{"formula": "a 6-atom Bi cluster on bare β-Si3N4(0001)", "case": "unreacted with the surface", "xc": "PBEsol", "remark": "the same calculation in r2SCAN+rVV10 missed its lab check; a larger cell may hold a lower, longer shape; the surface is metastable, as it has a lower form", "E(heaped or upright) − E(flat-lying) [eV]": 1.58}
{"formula": "Al_6 on ML 1T-HfS2", "case": "non-reacted adsorption configuration", "xc": "rev-vdW-DF2", "remark": "the same calculation in r2SCAN+rVV10 missed its lab check; a larger cell may hold a lower, longer shape", "E(heaped or upright) − E(flat-lying) [eV]": 0.03}
{"formula": "Zn_6/θ-TaN(0001):NH (1 ML, on the next N sites)", "case": "non-reacted adsorption configuration", "xc": "r2SCAN+rVV10", "remark": "this method missed its lab check; the program warned about an electronic state; the slab's magnetism may be an artefact; an idealized termination", "E(heaped or upright) − E(flat-lying) [eV]": -1.61}